{"formula": "atomic O adsorbed on amorphous Al2O3 with 7.2 F per nm²", "case": "0.90/nm² coverage", "xc": "r2SCAN+rVV10", "remark": "one small patch, and a learned potential made the glass; the surface is metastable, as it has a lower form; a bond of the surface opens", "shortest bond from adsorbate O to surface Al [Å]": 1.83, "shortest bond from adsorbate O to surface O [Å]": 1.48}